crystal, space group, system, method, remark, surface energy [J/m²]
RhCu5, R32, "(10-10) surface plane, 7.6 Å film", DFT-r2SCAN, -, 1.9
Cs2AgCl, Cmcm, "(001) surface plane, 9.8 Å film", DFT-HSE06, doubtful: it includes the strain energy of another functional's geometry, 0.1
HfTa2Ge2, P4/mbm, "(100) surface plane, 13.9 Å film", r²SCAN+SOC, doubtful: it includes the strain energy of another functional's geometry, 2.4
RbFeMo2O8, P-3, "(10-10) surface plane, 14.8 Å film", AM05, not the ground state; doubtful: it includes the strain energy of another functional's geometry, 1.5